## In2Te2S in R3m, no. 160
r2SCAN+rVV10 results
shear modulus: 11 GPa
Young's modulus: 29 GPa

## WBe2 in Fd-3m
DFT-r2SCAN results
shear modulus: 196 GPa
Young's modulus: 458 GPa

## Ta4Ga2C in C2/m
DFT-r2SCAN results
shear modulus: 106 GPa
Young's modulus: 270 GPa

## Co10Ge3O16 in R-3m, no. 166
r2SCAN+U+rVV10 results
shear modulus: 80 GPa
Young's modulus: 210 GPa

## Zn2TiON2 in P21, no. 4
DFT-r2SCAN results
shear modulus: 55 GPa
Young's modulus: 147 GPa

## CuInVO5 in P21/c, no. 14
r2SCAN+U results
shear modulus: 51 GPa
Young's modulus: 131 GPa

## Mg4MnS5 in I-4, no. 82
r2SCAN+rVV10 results
shear modulus: 20 GPa
Young's modulus: 54 GPa

## La4GeSbTe2 in P2/m, no. 10
r2SCAN+rVV10 results
shear modulus: 33 GPa
Young's modulus: 84 GPa

## CaCu2Si2 in I4/mmm, no. 139
DFT-PBEsol results
shear modulus: 59 GPa
Young's modulus: 149 GPa

## Y4AgZn3 in R-3m, no. 166
r2SCAN+rVV10 results
shear modulus: 35 GPa
Young's modulus: 90 GPa

## RbGdSe2 in R-3m, no. 166
DFT-r2SCAN results
shear modulus: 24 GPa
Young's modulus: 59 GPa

## Li3YAs2 in P-3m1, no. 164
DFT-r2SCAN results
shear modulus: 50 GPa
Young's modulus: 116 GPa

## BaSnS2 in P21/c, no. 14
r2SCAN+rVV10 results
shear modulus: 17 GPa
Young's modulus: 44 GPa

## Cd4OS3 in Pmn21, no. 31
DFT-r2SCAN results
shear modulus: 17 GPa
Young's modulus: 46 GPa

## ZnTe in F-43m
DFT-r2SCAN results
shear modulus: 25 GPa
Young's modulus: 65 GPa
experiment: shear modulus 23.5 GPa, Young's modulus 60 GPa (polycrystal, 298 K)

## rock salt barium telluride
DFT-PBEsol results
shear modulus: 18 GPa
Young's modulus: 45 GPa